Simulation summary

* dissociative attachment process e + SbH2F → H⁻ + SbHF in the gas phase: CCSD(T)//ωB97X-D3(BJ) (remark: not checked against measurements) thermochemical threshold Eth(0 K) 2.02 eV
* the gas-phase dissociative ionization e⁻ + GeMe2(SiH3) → GeMe2⁺ + SiH3 + 2 e⁻: CCSD(T)//ωB97X-D3(BJ) (remark: not checked against measurements) thermochemical threshold Eth(0 K) 9.87 eV
* the gas-phase dissociative electron attachment e⁻ + YCl2Br → YCl2⁻ + Br: ωB97M-V//ωB97X-D3(BJ) (remark: not checked against measurements) thermochemical threshold Eth(0 K) 3.02 eV
* gas-phase dissociative electron attachment e⁻ + BMe(NH3) → B(NH3) + CH3⁻: CCSD(T)//ωB97X-D3(BJ) (remark: not checked against measurements) thermochemical threshold Eth(0 K) 3.62 eV
* dissociative attachment process e + BiF3 → F⁻ + BiF2 in the gas phase: ωB97M-V//ωB97X-D3(BJ) (remark: not checked against measurements) thermochemical threshold Eth(0 K) 1.04 eV
* MnCl2⁻ formation by electron attachment to gas-phase MnOCl2 with loss of a neutral oxygen atom: ωB97M-V//ωB97X-D3(BJ) (remark: not checked against measurements; unsure, as CCSD(T) disagrees) thermochemical threshold Eth(0 K) 0.52 eV
* gas-phase electron-impact dissociative ionization WF(NH2) + e⁻ → F⁺ + W(NH2) + 2e⁻: r2SCAN-D4//ωB97X-D3(BJ) (remark: not checked against measurements; a ground state's spin is unsure) thermochemical threshold Eth(0 K) 23.64 eV
* gas-phase dissociative electron attachment e⁻ + SbCl2(SMe) → SbCl(SMe)⁻ + Cl: PBE0-D3(BJ)//ωB97X-D3(BJ) (remark: not checked against measurements) thermochemical threshold Eth(0 K) 1.58 eV
* the gas-phase dissociative ionization e⁻ + Mo(NtBu)2(NMe2) → Mo(NtBu)(NMe2) + NtBu⁺ (rearranged) + 2 e⁻: ωB97M-V//ωB97X-D3(BJ) (remark: not checked against measurements) thermochemical threshold Eth(0 K) 10.71 eV
* the gas-phase dissociative electron attachment e⁻ + MgCl(OMe) → Mg(OMe) + Cl⁻: CCSD(T)//ωB97X-D3(BJ) (remark: not checked against measurements) thermochemical threshold Eth(0 K) 1.27 eV
* gas-phase dissociative ionization e⁻ + RhCp(PH3) → RhCp⁺ + PH3 + 2 e⁻: B2GP-PLYP-D3(BJ)//ωB97X-D3(BJ) (remark: not checked against measurements; a ground state's spin is unsure) thermochemical threshold Eth(0 K) 8.12 eV
* the gas-phase dissociative electron attachment e⁻ + C2F5CN → CF2CF2CN + F⁻, parent molecule: pentafluoropropionitrile: CCSD(T)//ωB97X-D3(BJ) (remark: not checked against measurements) thermochemical threshold Eth(0 K) 2.00 eV
* gas-phase dissociative ionization e⁻ + SiH(NEt2) → Si(NEt2)⁺ + H + 2 e⁻: PBE0-D3(BJ)//ωB97X-D3(BJ) (remark: not checked against measurements) thermochemical threshold Eth(0 K) 9.18 eV
* gas-phase ion-pair formation e⁻ + SiMe2F(NHSiMe3) → SiMe2F⁻ + NHSiMe3⁺ (rearranged) + e⁻: B2GP-PLYP-D3(BJ)//ωB97X-D3(BJ) (remark: not checked against measurements) thermochemical threshold Eth(0 K) 9.67 eV
* gas-phase electron-impact dissociative ionization e + TaF5(C2H4) → TaF5⁺ + C2H4 + 2e: PBE0-D3(BJ)//ωB97X-D3(BJ) (remark: not checked against measurements) thermochemical threshold Eth(0 K) 13.67 eV
* dissociative attachment process e + H2CN → H⁻ + HCN in the gas phase, parent molecule: methaniminyl radical: PBE0-D3(BJ)//ωB97X-D3(BJ) (remark: not checked against measurements) thermochemical threshold Eth(0 K) 0.73 eV
* gas-phase ion-pair formation e⁻ + SiMeCl3 → SiMeCl2⁺ + Cl⁻ + e⁻: B2GP-PLYP-D3(BJ)//ωB97X-D3(BJ) (remark: not checked against measurements) thermochemical threshold Eth(0 K) 8.45 eV
* the gas-phase dissociative ionization e⁻ + AlCl2(OSiMe3) → AlCl2⁺ + OSiMe3 + 2 e⁻: ωB97M-V//ωB97X-D3(BJ) (remark: not checked against measurements) thermochemical threshold Eth(0 K) 13.48 eV
* gas-phase dissociative ionization e⁻ + IrCp2 → IrCp⁺ + Cp + 2 e⁻: B2GP-PLYP-D3(BJ)//ωB97X-D3(BJ) (remark: not checked against measurements) thermochemical threshold Eth(0 K) 11.23 eV
* the gas-phase ion-pair formation e⁻ + Nb(OEt)4 → Nb(OEt)3⁺ + OEt⁻ + e⁻: r2SCAN-D4//ωB97X-D3(BJ) (remark: not checked against measurements) thermochemical threshold Eth(0 K) 7.69 eV
* gas-phase dissociative ionization e⁻ + PH(NHMe)2 → PH(NHMe) + NHMe⁺ (rearranged) + 2 e⁻: B2GP-PLYP-D3(BJ)//ωB97X-D3(BJ) (remark: not checked against measurements) thermochemical threshold Eth(0 K) 9.03 eV
* gas-phase ion-pair formation e⁻ + Ge(OH)(Me-amd) → Ge(OH)⁺ + Me-amd⁻ + e⁻, Me-amd: N,N'-dimethylacetamidinato: ωB97M-V//ωB97X-D3(BJ) (remark: not checked against measurements) thermochemical threshold Eth(0 K) 8.72 eV
* gas-phase dissociative ionization e⁻ + GeMeCl → GeMe + Cl⁺ + 2 e⁻: PBE0-D3(BJ)//ωB97X-D3(BJ) (remark: not checked against measurements) thermochemical threshold Eth(0 K) 17.13 eV
* gas-phase dissociative ionization e⁻ + HfI(NMe2)2 → Hf(NMe2)2⁺ + I + 2 e⁻: B2GP-PLYP-D3(BJ)//ωB97X-D3(BJ) (remark: not checked against measurements) thermochemical threshold Eth(0 K) 9.55 eV
* gas-phase dissociative electron attachment e⁻ + SiMe2(NMe2) → SiMe(NMe2) + CH3⁻: B2GP-PLYP-D3(BJ)//ωB97X-D3(BJ) (remark: not checked against measurements) thermochemical threshold Eth(0 K) 2.07 eV
* the gas-phase dissociative ionization e⁻ + RuMe(CO) → RuMe + CO⁺ + 2 e⁻: B2GP-PLYP-D3(BJ)//ωB97X-D3(BJ) (remark: not checked against measurements) thermochemical threshold Eth(0 K) 16.30 eV
* gas-phase dissociative electron attachment e⁻ + SiCl3(Me-amd) → SiCl3 + Me-amd⁻, Me-amd: N,N'-dimethylacetamidinato: r2SCAN-D4//ωB97X-D3(BJ) (remark: not checked against measurements) thermochemical threshold Eth(0 K) 2.41 eV
* the gas-phase dissociative electron attachment e⁻ + GeH(NH2)3 → GeH(NH2)2 + NH2⁻: PBE0-D3(BJ)//ωB97X-D3(BJ) (remark: not checked against measurements) thermochemical threshold Eth(0 K) 3.02 eV
* the gas-phase dissociative ionization e⁻ + dmbd → CH3C(CH2)C(CH)CH3⁺ (rearranged) + H + 2 e⁻, parent molecule: 2,3-dimethyl-1,3-butadiene: PBE0-D3(BJ)//ωB97X-D3(BJ) thermochemical threshold Eth(0 K) 10.65 eV
* dissociative ionization of gaseous P(NH2)3 by electron impact to give P(NH2)2 + NH2⁺ + 2 e⁻: PBE0-D3(BJ)//ωB97X-D3(BJ) (remark: not checked against measurements) thermochemical threshold Eth(0 K) 14.47 eV
* the gas-phase dissociative ionization e⁻ + EtCOOH → CH2C(O)OH + CH3⁺ + 2 e⁻, parent molecule: propionic acid: r2SCAN-D4//ωB97X-D3(BJ) thermochemical threshold Eth(0 K) 13.45 eV
* gas-phase dissociative electron attachment e⁻ + Ru(CO)4(CNMe) → Ru(CO)4 + CNMe⁻ (as loosely held pieces), CNMe: methyl isocyanide: PBE0-D3(BJ)//ωB97X-D3(BJ) (remark: not checked against measurements) thermochemical threshold Eth(0 K) 2.03 eV